At the GW (G₀W₀@PBE) level, Sr$_{3}$SbCl$_{3}$ (space group Pm$\bar{3}$m) shows a theoretical energy band gap of 2.88 eV. At the PBE0 level, Sc$_{3}$Ga$_{5}$BAl$_{3}$N$_{12}$ (space group P31m) (-3% biaxial strain in the (10-10) plane, other dimensions held) shows a theoretical energy band gap of 4.36 eV.